With DFT (r2SCAN), we obtain for rhombohedral Sc$_{3}$GaO$_{6}$ (R$\bar{3}$) a compliances at 0 K (S11 + S12) of 3.50 1/TPa, a compliances at 0 K (S13) of -1.86 1/TPa and a compliances at 0 K (S33) of 5.85 1/TPa.